{"compound": "Fr2SbIBr4", "space_group": "I4mm", "method": "DFT (PBEsol)", "remark": "doubtful", "mean electron mass [electron masses]": 1.38}
{"compound": "Ba2YSbO6", "space_group": "R-3", "method": "GAM", "mean electron mass [electron masses]": 0.42}
{"compound": "CaB2HfO6", "space_group": "R-3c", "method": "DFT (r2SCAN)", "mean electron mass [electron masses]": 1.67}
{"compound": "KBrF2", "space_group": "P63/mmc", "method": "DFT (r2SCAN)", "mean electron mass [electron masses]": 1.08}
{"compound": "Ga2Si2O7", "space_group": "C2/m", "method": "rev-vdW-DF2", "mean electron mass [electron masses]": 0.38}
{"compound": "MgAgGaSe3", "space_group": "Cm", "method": "DFT (r2SCAN)", "mean electron mass [electron masses]": 0.14}
{"compound": "Zr2PbGeS6Se2", "space_group": "Cm", "method": "r2SCAN+rVV10", "mean electron mass [electron masses]": 0.60}
{"compound": "NaLi3Cl4", "space_group": "Imm2", "method": "DFT (r2SCAN)", "mean electron mass [electron masses]": 0.51}
{"compound": "CsLiSe", "space_group": "P4/nmm", "method": "DFT-LDA", "remark": "doubtful", "mean electron mass [electron masses]": 0.57}
{"compound": "InAlS3", "space_group": "R3c", "method": "HLE17", "mean electron mass [electron masses]": 0.17}
{"compound": "SrGe2S3", "space_group": "P-3m1", "method": "DFT (PBEsol)", "mean electron mass [electron masses]": 0.23}
{"compound": "MgBeGeSiAs4", "space_group": "I-4", "method": "DFT (r2SCAN)", "mean electron mass [electron masses]": 0.32}
{"compound": "ScBiO4", "space_group": "Cmmm", "method": "DFT (r2SCAN)", "mean electron mass [electron masses]": 0.26}
{"compound": "BeCuP", "space_group": "F-43m", "method": "TASK", "mean electron mass [electron masses]": 0.38}
{"compound": "ScAgO2", "space_group": "P63/mmc", "system": "+0.5% biaxial strain in the (0001) plane", "method": "vdW-DF-cx", "mean electron mass [electron masses]": 0.57}
{"compound": "Hg3ZnSTe3", "space_group": "Amm2", "method": "HISS", "mean electron mass [electron masses]": 0.06}